First-principles data

We ran HSE on Nb on the Zr site (Nb_Zr) in HfZrAg₂ (P4mm) (10% Nb-doped) and found that its density of states within about 0.4 eV of the Fermi level is 0.429 states/eV per atom.

When the neutral As self-interstitial (Asᵢ) in MgRuAs (Pnma) (cell size N_atoms = 24) is calculated with HSE, the density of states within about 0.4 eV of the Fermi level is 0.247 states/eV per atom.

We ran DFT-LDA on Mo on the W site (Mo_W) in WAl₅ (P6₃22) (substituted fraction x = 1/6) and found that its density of states within about 0.4 eV of the Fermi level is 0.197 states/eV per atom.

When Pt on the Ir site (Pt_Ir) (site 1 of 2) in Zr₂MnIr₂CuAl₂ (P4̄m2) (substituted fraction x = 1/8) is calculated with SG4, the density of states within about 0.4 eV of the Fermi level is 0.496 states/eV per atom.

When Zn on the Ni site (Zn_Ni) (site 3 of 4) in Ni₄Cu₃Al₇ (Amm2) (12.5% Zn-doped) is calculated with HSEsol, the density of states within about 0.4 eV of the Fermi level is 0.200 states/eV per atom.

When TaMo₃W₂Al₂ (I4mm) is calculated with HSE, the density of states within about 0.4 eV of the Fermi level is 0.513 states/eV per atom, the shear modulus (Hill average) is 96.80 GPa, the Young's modulus (Hill average) is 255.9 GPa, the highest zone-centre vibration of the computed cell is 349.0 cm⁻¹, the energy of mixing from Ta2WAl and Mo2WAl in the P4/mmm structure is 22.45 meV/atom and the Poisson's ratio (Hill average) is 0.322.

We ran HSE on neutral C on the Si site (C_Si) (site 5 of 5) in Si₅C₃ (P3m1) (cell size N_atoms = 32) and found that its density of states within about 0.4 eV of the Fermi level is 0.096 states/eV per atom.

When MgYRh (Pnma) is calculated with HSE, the density of states within about 0.4 eV of the Fermi level is 0.450 states/eV per atom.

When Cd substituting for In in LaNiIn (P31m) (1 in 9) is calculated with GGA-PBEsol, the density of states within about 0.4 eV of the Fermi level is 0.720 states/eV per atom.

We ran HSE on Mg₂Ti₃AlS₈ (R3̄m) and found that its density of states within about 0.4 eV of the Fermi level is 0.004 states/eV per atom and its largest spin moment on one atom is 0.862 μB.

When Ta on the Y site (Ta_Y) in Mg₃Y₃Ir₂Zn (P31m) (substituted fraction x = 1/9) is calculated with r²SCAN, the density of states within about 0.4 eV of the Fermi level is 0.630 states/eV per atom.

When SrLaRh₂N₂ (P4̄m2) is calculated with vdW-DF-cx, the density of states within about 0.4 eV of the Fermi level is 0.397 states/eV per atom.

When MgZr3N (Pmmm) is calculated with HSEsol, the density of states within about 0.4 eV of the Fermi level is 0.430 states/eV per atom.

When Ga on the Sn site (Ga_Sn) (site 2 of 2) in CuSn₂Sb₃ (Cc) (substituted fraction x = 1/12) is calculated with BEEF-vdW, the density of states within about 0.4 eV of the Fermi level is 0.195 states/eV per atom.

We ran HSE06+D3(BJ) on Sn on the Te site (Sn_Te) in 1T-NbTe₂ (25% Sn-doped) and found that its density of states within about 0.4 eV of the Fermi level is 0.467 states/eV per atom.

When N substituting for O (site 1 of 3) in Mn3TeO8 (C2/m) (6.25% N) is calculated with r²SCAN+rVV10 (remark: not the ground state), the density of states within about 0.4 eV of the Fermi level is 0.137 states/eV per atom, the spin polarisation near the Fermi level is 94.44 %, the net spin moment of the cell is 21 μB and the largest spin moment on one atom is 3.362 μB.

When UReB₄ (Cmmm) is calculated with GGA-PBEsol, the density of states within about 0.4 eV of the Fermi level is 0.708 states/eV per atom.

When As on the Se site (As_Se) (site 4 of 4) in 4H-NbSe₂ (substituted fraction x = 1/24) is calculated with BEEF-vdW, the density of states within about 0.4 eV of the Fermi level is 0.769 states/eV per atom.

When Pt₄AuZn₁₀ (C2/m) is calculated with HSE, the density of states within about 0.4 eV of the Fermi level is 0.265 states/eV per atom.

When a neutral Pd vacancy (4-fold site) in La2Pd3AgP4 (P-4m2) (40-atom cell) is calculated with HSE03, the density of states within about 0.4 eV of the Fermi level is 0.269 states/eV per atom.

When neutral Sn on the Hf site (Sn_Hf) (site 2 of 2) in Hf₂ZrSnSe₈ (P2/m) (cell size N_atoms = 24) is calculated with r²SCAN+D3(BJ), the density of states within about 0.4 eV of the Fermi level is 0.187 states/eV per atom.

We ran HISS on Re substituting for Fe in Fe3Ge (Pm-3m) (4.17% Re) and found that its density of states within about 0.4 eV of the Fermi level is 0.314 states/eV per atom, its spin polarisation near the Fermi level is -8.07 %, its net spin moment of the cell is 67.8 μB and its largest spin moment on one atom is 3.186 μB.

We ran HISS on Bi on the Zr site (Bi_Zr) in ZrWMo₂S₈ (P3m1) (substituted fraction x = 1/4) and found that its density of states within about 0.4 eV of the Fermi level is 0.097 states/eV per atom.

We ran DFT-LDA on Ta₂V₃W (R3̄m) and found that its density of states within about 0.4 eV of the Fermi level is 0.810 states/eV per atom.